First-principles data

Within DFT-HSE06, ordered Cd$_{0.25}$Hg$_{0.75}$Te (I-42m) is found to have a calculated lowest direct bandgap of 0.285 eV.